DFT results

Within r2SCAN+U, the (110) Fe₃BaNaO₆ surface (Ia3̄, no. 206) (remark: perhaps lowered by a distortion) is found to have a surface formation energy of 0.73 J/m2. the (113) LiBSe₂O₈ surface (P4̄, no. 81) was studied in DFT-r2SCAN (remark: may be polar), where its surface formation energy equals 0.48 J/m2. the (103) AuTh₅SiAs₃ surface (Imm2, no. 44) was studied in r2SCAN+rVV10, where its surface formation energy equals 1.33 J/m2. the (001) Al₉ZnFe₅ surface (I4, no. 79) was studied in DFT-r2SCAN, where its surface formation energy equals 1.30 J/m2. The (100) surface of Cu2CdSiTe2Se2 (Fmm2) was studied in DFT-r2SCAN, where its surface formation energy equals 0.49 J/m2. Within DFT-r2SCAN, the (112) IrMn₃ surface (I4/mmm, no. 139) is found to have a surface formation energy of 2.05 J/m2. The (02-21) surface of LuScVFe3 (R3m) was studied in DFT-r2SCAN, where its surface formation energy equals 1.94 J/m2. Within r2SCAN+U, the (011̄2) MnSrF₆ surface (R3̄, no. 148) is found to have a surface formation energy of 0.30 J/m2. Within r2SCAN+rVV10, the (100) BiSbCl₈ surface (P2, no. 3) is found to have a surface formation energy of 0.09 J/m2. Within DFT-r2SCAN, the (100) Al₅Os₈Re₂Ta₅ surface (I4/mmm, no. 139) is found to have a surface formation energy of 3.08 J/m2. Within DFT-PBEsol, the (011) Ga₂Ni₃As surface (Pnma, no. 62) (non-spin-polarized) is found to have a surface formation energy of 1.53 J/m2. The (111) surface of Mn2WSi (Fm-3m) (no spin) was studied in DFT-r2SCAN, where its surface formation energy equals 3.63 J/m2. the (011) ReNbBiO₆ surface (P2₁/c, no. 14) was studied in DFT-r2SCAN, where its surface formation energy equals 1.04 J/m2. Within r2SCAN+rVV10, the (101) surface of AgMn2InTe4 (I-42m) is found to have a surface formation energy of 0.54 J/m2. Within r2SCAN+rVV10, the (112̄0) ordered As₂Se₁.₅S₁.₅ surface (P31m, no. 157) is found to have a surface formation energy of 0.31 J/m2. the (312) Bi₄SnIn₂Cd surface (I4̄2m, no. 121) was studied in r2SCAN+rVV10, where its surface formation energy equals 0.50 J/m2. A (530)-oriented surface of kravtsovite (Ag₂PdS) was studied in r2SCAN+rVV10, where its surface formation energy equals 0.96 J/m2. Within DFT-r2SCAN, the (101̄1) Ir₄HfBi₃O₁₄ surface (R3̄m, no. 166) is found to have a surface formation energy of 1.17 J/m2. Within DFT-r2SCAN, the (100) V₂CrO₇ surface (C2/c, no. 15) is found to have a surface formation energy of 0.64 J/m2. Within DFT-PBEsol, a (211)-oriented surface of zinc thiogallate (ZnGa₂S₄) (Fd3̄m, no. 227) is found to have a surface formation energy of 0.41 J/m2. A (021)-oriented surface of lithium iron(III) pyrophosphate (LiFeP₂O₇) (C2, no. 5) was studied in r2SCAN+U (remark: may be polar), where its surface formation energy equals 1.02 J/m2. Within DFT-r2SCAN, the (111) Ni₂₄Co₃Ge₅ surface (Pm3̄m, no. 221) is found to have a surface formation energy of 1.85 J/m2. The (30-31) surface of WC-type VN (P-6m2) was studied in DFT-r2SCAN, where its surface formation energy equals 3.32 J/m2. the (221) GaVTi₂ surface (Cmcm, no. 63) was studied in DFT-r2SCAN, where its surface formation energy equals 1.97 J/m2.